Crystal & Space group & Case & Method & Formation energy E_f [eV] \\
\hline
lanthanum scandium bismuth phosphide (La2Sc2Bi2P) & I4/mmm & neutral V(La), 35-atom supercell, referenced to the pure elements & GGA-PBEsol & 2.16 \\